Calculated properties

r2SCAN+rVV10 gives As1 Na2 Rb1 (Fm-3m, no. 225) a shear modulus of 14 GPa and an E of 35 GPa.
r2SCAN meta-GGA gives Se1 Ti1 (P6_3/mmc, no. 194) a shear modulus of 83 GPa and an E of 198 GPa.